Calculated properties

| Crystal | Space group | System | Method | Remark | Result |
|---|---|---|---|---|---|
| monoclinic zirconia | P2₁/c, monoclinic | Mg-on-Zr substitution, net charge -2 e | r2SCAN | such values missed their lab check, which had only other elements | defect-induced change in the 3d binding energy of one zirconium atom 3.2 Å from the center of the defect (initial-state model, relative to the perfect crystal) -0.50 eV; initial-state ΔEB(Zr 3d), defective minus perfect crystal, for a single atom 3.4 Å from the defect centre (lower signed value of 2 site types there) -0.49 eV; mean Zr 3d BE shift vs. defect-free bulk in the initial-state approximation (2 atoms 3.4 Å from the defect centre, higher-valued of 2 groups at this distance) -0.39 eV; initial-state ΔEB(Zr 3d), defective minus perfect crystal, for a single atom 3.5 Å from the defect centre (lower signed value of 2 site types there) -0.50 eV; initial-state chemical shift of the zirconium 3d binding energy, referenced to the perfect lattice, for the atom with the higher value of 2 distinct kinds lying 3.5 Å from the centre of the defect -0.40 eV; defect-induced change in the 3d binding energy of one zirconium atom 3.6 Å from the center of the defect (initial-state model, relative to the perfect crystal) -0.44 eV |
| HZO (HfZrO₄) | Pc, monoclinic | Mg-on-Hf substitution, polar o-phase, (001) planes stacked Hf/Zr/Hf/Zr, q = -2 | r2SCAN | such values missed their lab check, which had only other elements | defect-induced change in the 3d binding energy of one zirconium atom 3.3 Å from the center of the defect (initial-state model, relative to the perfect crystal) -0.41 eV; initial-state Zr 3d core-level binding-energy shift relative to the perfect crystal, averaged over 2 atoms 3.4 Å from the defect center -0.35 eV; defect-induced change in the 3d binding energy of one zirconium atom 3.5 Å from the center of the defect (initial-state model, relative to the perfect crystal) -0.39 eV; defect-induced change in the 3d binding energy of one zirconium atom 3.6 Å from the center of the defect (initial-state model, relative to the perfect crystal) -0.46 eV |